crystal; space group; case; functional; result
Sc3Ge6SbTe12; P-1; (10-1) surface; r2SCAN+rVV10; surface energy 0.4 J/m²
Cr3B2; Cmmm; -; r2SCAN; "largest atomic moment 1.76 μB; magnetisation 0.12 T; size of the spin polarisation at Fermi level 39 %; lead of parallel spins over the best other order -39 meV per magnetic atom"
Sr24HfOsW6N32; P1; -; r2SCANh; volume 19 Å³ per atom
SrLa2Cu2O7(110) surface; I4mm; -; r2SCAN; surface energy 1.2 J/m²
Sc8Pt24B; P63mc; -; r2SCAN; net moment 0.0 μB per atom
LaNdS2(10-14) surface; R-3m; -; r2SCAN; work function 2.2 eV
TaW2(11-20) surface; P-3m1; -; r2SCAN; surface energy 3.3 J/m²
LaBC7; Cmcm; -; r2SCAN; "shear modulus 90 GPa; Young's modulus 228 GPa"